{"formula": "amorphous SnO2", "case": "reaction Sn-O + NH3 → Sn-NH2 + H-O of one molecule with one Sn-O bond, at one 2.01 Å bond picked for a low transition state, with the attacked Sn bonded to 6 O, and the leaving O to 3 Sn at angles of 132° and 138° to the bond, in the product", "xc": "r2SCAN+rVV10", "remark": "a learned potential made the glass; other bonds change too; the attacked bond doesn't fully break", "r(Sn_attacked–O_leaving) [Å]": 2.12, "separation between the Sn under attack and the incoming molecule's N [Å]": 2.29, "distance d(N–H) between the molecule's N and the H being transferred [Å]": 3.39, "distance between the leaving O and the transferred H [Å]": 0.99}